{"compound": "hexagonal TaSi2", "space_group": "P6_222, No. 180", "system": "Os in solid solution, rich limits set by the pure elements or spontaneous vacancies, ignoring other compounds", "method": "RPBE on r²SCAN geometries", "remark": "the same calculation in r2SCAN missed its lab check; this route is in doubt", "equilibrium activation energy Q for diffusion via Ta vacancies in the Ta-rich limit, measured from its lowest-energy site [eV]": 8.34, "activation energy for Ta-vacancy-mediated diffusion at equilibrium under Si-rich conditions, referenced to the most stable site [eV]": 6.89}
{"compound": "TaC", "space_group": "Fm-3m", "system": "dissolved K, rich limits set by the pure elements or spontaneous vacancies, ignoring other compounds", "method": "optB86b-vdW on r²SCAN geometries", "remark": "the same calculation in r2SCAN missed its lab check", "equilibrium activation energy Q for diffusion via Ta vacancies in the Ta-rich limit, measured from its lowest-energy site [eV]": 8.55, "activation energy for Ta-vacancy-mediated diffusion at equilibrium under C-rich conditions, referenced to the most stable site [eV]": 7.95}
{"compound": "Ta2C", "space_group": "P-3m1", "system": "dissolved Bi, rich limits set by the pure elements or spontaneous vacancies, ignoring other compounds", "method": "PBEsol on r²SCAN geometries", "remark": "the same calculation in r2SCAN missed its lab check", "equilibrium activation energy Q for diffusion via Ta vacancies in the Ta-rich limit, measured from its lowest-energy site [eV]": 8.58, "activation energy for Ta-vacancy-mediated diffusion at equilibrium under C-rich conditions, referenced to the most stable site [eV]": 7.58}